## Au3Ag (R-3m), neutral Au vacancy (site 4 of 4), 32-atom cell, Au-rich
PBEsol results
formation energy: 0.5 eV

## monoclinic GaAl₃O₆ (Pm), neutral Hᵢ defect, supercell size: 30 atoms, reference: pure elements
PET-OMat-S (machine-learned potential) results
formation energy: 1.7 eV

## SrInSn (P63/mmc), neutral Sn vacancy, 36-atom cell, from the pure elements
r2SCAN results
formation energy: 1.5 eV

## orthorhombic PtCu₃Al₈ (C222), neutral Vac_Al defect (next to 11 Al, 2 Cu and 2 Pt), supercell size: 36 atoms, reference: pure elements
RPBE results
remark: doubtful: it includes the strain energy of another functional's geometry
formation energy: 1.3 eV

## hexagonal molybdenum diboride (P6₃/mmc), neutral Vac_Mo defect, B-rich limit, 48-atom supercell
rev-vdW-DF2 results
remark: doubtful: it includes the strain energy of another functional's geometry
formation energy: 1.9 eV

## trigonal MgCdZn₄O₆ (P3m1), neutral Vac_Zn defect (site 1 of 4), supercell size: 36 atoms, reference: pure elements
SevenNet-0+D3(BJ) (machine-learned potential) results
formation energy: 5.5 eV

## monoclinic In₂Ga₃As₃Sb₂ (Cm), neutral Ga_Sb defect (next to 3 Ga and 1 In), supercell size: 30 atoms, reference: pure elements
LAK results
remark: doubtful: it includes the strain energy of another functional's geometry
formation energy: 1.2 eV

## rhombohedral chromium sesquisulfide (R3̄), neutral Vac_Cr defect (site 3 of 3), Cr-rich limit, 30-atom supercell
PBE results
remark: doubtful: it includes the strain energy of another functional's geometry
formation energy: 3.4 eV

## pyrochlore lanthanum dititanate (Fd3̄m), neutral Vac_La defect, supercell size: 44 atoms, reference: pure elements
r2SCAN results
formation energy: 13.1 eV

## monoclinic H₂CdGeO₄ (Pm), neutral Vac_Cd defect, supercell size: 32 atoms, reference: pure elements
r2SCAN results
remark: doubtful: it includes the strain energy of another functional's geometry
formation energy: 5.1 eV

## trigonal SnPtSSe₃ (P3m1), neutral Liᵢ defect, supercell size: 24 atoms, reference: pure elements
PBE+D3(BJ) results
formation energy: -1.5 eV

## tetragonal Cd₂SSe (P4/mmm), neutral Vac_S defect, supercell size: 32 atoms, reference: pure elements
PET-MAD-S 1.6 (machine-learned potential) results
formation energy: 1.9 eV

## orthorhombic aluminum phosphide (Imm2), neutral Cuᵢ defect, (110) biaxial strain ε = +0.8%, 32-atom cell, Al-rich limit
PET-MAD-S 1.6 (machine-learned potential) results
formation energy: 1.0 eV

## monoclinic Be₂Zn₃Se₂Te₃ (Cm), neutral Te_Se defect (next to 4 Be), supercell size: 30 atoms, reference: pure elements
MACE-MPA-0 (machine-learned potential) results
formation energy: 0.4 eV

## zincite (zinc oxide), neutral Vac_Zn defect, Zn-rich limit, 36-atom supercell
PET-OMat-S+D3(BJ) (machine-learned potential) results
formation energy: 5.5 eV

## rhombohedral Hf₂W₂C₃ (R3̄m), neutral Vac_C defect (next to 3 Hf and 3 W), supercell size: 28 atoms, reference: pure elements
PBE results
formation energy: 1.3 eV